{"formula": "CH3C adsorbed on Mo(111)", "xc": "optB88-vdW//rev-vdW-DF2", "remark": "the same calculation in rev-vdW-DF2 missed its lab check", "formation energy relative to CH4(g) and H2(g) [eV]": 1.18}
{"formula": "Ru(cyclo[C(CH2CH2)CHCHCHCHCH])* on Ru(10-15)", "xc": "optB88-vdW//rev-vdW-DF2", "remark": "the same calculation in rev-vdW-DF2 missed its lab check", "E_f [reference phases: Ru(s), CH4(g), H2(g)] [eV]": 5.30}
{"formula": "cyclo[CH2CHCHCHCHCH] adsorbed on Al-terminated γ-TiAl(110)", "xc": "RPBE//rev-vdW-DF2", "remark": "the same calculation in rev-vdW-DF2 missed its lab check", "formation energy relative to CH4(g) and H2(g) [eV]": 7.75}
{"formula": "Mo(HI)NI2 on β-Mo2N(001) with both Mo and N atoms in the terminating layer", "xc": "optB88-vdW//rev-vdW-DF2", "remark": "the same calculation in rev-vdW-DF2 missed its lab check; some starts fell apart, so it may be short-lived", "energy of formation from Mo(s), HI(g), NH3(g) and H2(g) [eV]": -4.40}
{"formula": "the W adatom on bcc W(321)", "case": "in a larger cell of 144 sites, ideal cut", "xc": "GGA-PBEsol", "remark": "not checked against measurements", "formation energy referenced to the bulk [eV]": 0.72}
{"formula": "oxygen vacancy in low-density amorphous InGaZnO4 (4.75 g/cm³)", "case": "site average, EF at the conduction-band edge, referenced to ½O2", "xc": "r²SCAN", "remark": "a learned potential made the glass; not checked against measurements", "E_form, charge state +2 [eV]": 3.89, "E_form, charge state 0 [eV]": 3.45}
{"formula": "CH3CH2CH2C adsorbed on N/Ti-terminated TiN(100)", "xc": "r2SCAN+rVV10//rev-vdW-DF2", "remark": "the same calculation in rev-vdW-DF2 missed its lab check", "formation energy relative to CH4(g) and H2(g) [eV]": 4.32}
{"formula": "interstitial chlorine in amorphous indium gallium zinc oxide (In:Ga:Zn = 1:3:2)", "case": "site average, EF at the conduction-band edge, referenced to ½Cl2", "xc": "r²SCAN", "remark": "a learned potential made the glass; not checked against measurements", "E_form, charge state -1 [eV]": -1.05}
{"formula": "interstitial O2 in amorphous InGaZnO_x (In:Ga:Zn = 3:1:1)", "case": "site: beside a void, form at q = 0: triplet O2, metal bonds: none on either O, EC − EF = 0 eV, reference: O2(g)", "xc": "r²SCAN", "remark": "a learned potential made the glass; not checked against measurements, and a related check on crystals missed; without dispersion; one site in one model", "E_form, charge state 0 [eV]": 0.01, "E_form, charge state -1 [eV]": -0.28, "E_form, charge state -2 [eV]": -0.11}
{"formula": "SiH2N(CH3)2 adsorbed on Si-terminated C54-TiSi2(111)", "xc": "RPBE//rev-vdW-DF2", "remark": "the same calculation in rev-vdW-DF2 missed its lab check", "formation energy relative to CH4(g), NH3(g), SiH4(g) and H2(g) [eV]": 1.77}
{"formula": "Rh(cod)Cp adsorbed on Rh(111) precovered with 5.1 O per nm²", "case": "1.57 nm² cell, cod: 1,5-cyclooctadiene", "xc": "rev-vdW-DF2", "remark": "this method missed its lab check on clean surfaces", "formation energy (against Rh(cod)Cp(g)) [eV]": -1.46, "ΔΔE_ads vs. clean surface (positive = weaker binding) [eV]": 0.08}
{"formula": "iPr-amd adsorbed on Ni/Si-terminated NiSi(111)", "case": "iPr-amd: N,N'-diisopropylacetamidinate", "xc": "RPBE//rev-vdW-DF2", "remark": "the same calculation in rev-vdW-DF2 missed its lab check", "ΔEf (vs. CH4(g), NH3(g), H2(g)) [eV]": 8.13}
{"formula": "oxygen vacancy near the a-HfO2/a-InGaZnO4 interface", "case": "with the Fermi level at the a-InGaZnO4 VBM and O2 molecules as reference state, 0.1 Å into a-InGaZnO4 from interface 2, bonds to 2 hafnium, 1 indium and 1 zinc", "xc": "HSE", "remark": "one site in one model; not checked against measurements", "E_form(q = 0) [eV]": 5.18}
{"formula": "CH3N(CH2)CH2CHN(C)CH3 adsorbed on the Al/Co-terminated CoAl(110) surface", "xc": "r2SCAN+rVV10//rev-vdW-DF2", "remark": "the same calculation in rev-vdW-DF2 missed its lab check; the slab's lower magnetic state isn't used", "ΔEf (vs. CH4(g), NH3(g), H2(g)) [eV]": 6.40}
{"formula": "interstitial chlorine in amorphous indium gallium zinc oxide (In:Ga:Zn = 5:1:6)", "case": "site where the -1 charge state is a chloride anion, Cl coordinated to three Zn atoms at 2.33, 2.47 and 2.65 Å, EF at the conduction band edge, with respect to 1/2 Cl2", "xc": "r²SCAN", "remark": "a learned potential made the glass; not checked against measurements; one site in one model", "E_form, charge state -1 [eV]": -0.40}
{"formula": "interstitial F in amorphous In-Ga-Zn oxide (In:Ga:Zn = 1:1:2)", "case": "at a site where it rests at charge -1 as a fluoride ion, with F bonded to Zn at 2.00 Å, Ga at 2.10 Å, Zn at 2.14 Å, Fermi level at the conduction band minimum, against ½F2", "xc": "r²SCAN", "remark": "a learned potential made the glass; not checked against measurements; one site in one model; includes a lasting rearrangement of the glass", "E_form, charge state -1 [eV]": -2.83}
{"formula": "adsorbed C atom on NiAl(110) with mixed Al–Ni termination", "xc": "rev-vdW-DF2", "remark": "this method missed its lab check", "formation energy relative to CH4(g) and H2(g) [eV]": 2.02}
{"formula": "amorphous gallium zinc oxide (1:1 Ga:Zn) with one O replaced by F", "case": "Fermi level at the conduction band edge, reference states ½F2 and ½O2, oxygen site with original nearest neighbors Ga (1.89 Å) and Zn (1.94, 1.97, 2.05 Å)", "xc": "HISS", "remark": "a learned potential made the glass; not checked against measurements; one site in one model; includes a lasting rearrangement of the glass", "E_form, charge state +1 [eV]": 0.65, "E_form, charge state -1 [eV]": -0.33}
{"formula": "SiBrCl2 adsorbed on Si-terminated Mo3Si(110)", "xc": "r2SCAN+rVV10//rev-vdW-DF2", "remark": "the same calculation in rev-vdW-DF2 missed its lab check", "formation energy relative to HCl(g), SiH4(g), HBr(g) and H2(g) [eV]": -3.88}
{"formula": "CH2CHCHCH surface species on an MoSi2(112) slab (tetragonal, Si-terminated)", "xc": "RPBE//rev-vdW-DF2", "remark": "the same calculation in rev-vdW-DF2 missed its lab check", "formation energy relative to CH4(g) and H2(g) [eV]": 4.52}
{"formula": "cyclic CCCCHCH adsorbed on Al-terminated RuAl(100)", "xc": "optB88-vdW//rev-vdW-DF2", "remark": "the same calculation in rev-vdW-DF2 missed its lab check", "formation energy relative to CH4(g) and H2(g) [eV]": 6.93}
{"formula": "the Ir vacancy on fcc Ir(110)", "case": "ideal cut", "xc": "GGA-PBEsol", "remark": "not checked against measurements", "formation energy referenced to the bulk [eV]": 0.56}
{"formula": "interstitial O in amorphous In-Ga oxide (In:Ga = 1:5)", "case": "at a site where it rests at charge 0 as a peroxide ion, with O bonded to Ga at 1.94 Å, Ga at 1.95 Å, and O bonded to Ga at 1.94 Å, Fermi level at the conduction band minimum, against ½O2", "xc": "r²SCAN", "remark": "a learned potential made the glass; not checked against measurements, and a related check on crystals missed; one site in one model", "E_form, charge state 0 [eV]": 0.93}
{"formula": "adsorbed CHCHC on Al-terminated Al3Ta(110)", "xc": "rev-vdW-DF2", "remark": "this method missed its lab check", "formation energy relative to CH4(g) and H2(g) [eV]": 3.75}